compound, symmetry, functional, formation energy from the elements [eV atom⁻¹]
Ru2TiY, P4/mmm, PET-OMat-S (machine-learned potential), -0.5
Al3NiCa3Si2, P-62m, SCAN, -0.5
Al6AgCuNi4, C2/m, PBEsol, -0.5
Ni2Ta, P6/mmm, LDA, -0.2